c-boron nitride
functional: r²SCAN+rVV10
mass per unit volume: 3.502 g/cm^3
mean NN distance: 1.563 angstrom
a: 3.611 angstrom
minimum nearest-neighbour distance for B: 1.563 angstrom
measured: density 3.5 g/cm³ (cubic, approximate), a = 3.615 Å (zincblende, 298 K)

SnV [I4/mmm]
functional: rev-vdW-DF2
density of states within about 0.2 eV of the Fermi energy: 0.737 states/eV per atom
average Fermi velocity: 3.115 10⁵ m/s

GdIr3Pt2 [Cmmm]
functional: r²SCAN+SOC
calculated energy gap: 0.0 eV

GaSi5 [P-6m2], with the lattice vectors of GaAl5
functional: HSE06
calculated energy gap: 0.0 eV

ordered PtSi0.75Ge0.25 [Pm]
functional: r2SCAN
average volume per atom: 15 Å³/atom

Au4PdSr [Amm2]
functional: HSE06
density of states within about 0.4 eV of the Fermi energy: 0.232 states/eV per atom

TaNbAsP [Pmm2]
functional: r2SCAN
remark: without LO-TO splitting
highest-frequency Γ mode without LO–TO splitting: 384 1/cm

RuTiSr2O6 [Fm-3m]
functional: WC
density of states within about 0.4 eV of the Fermi energy: 0.264 states/eV per atom
degree of spin polarisation around E_F: -53.88 %
highest spin moment of any atom: 1.047 μB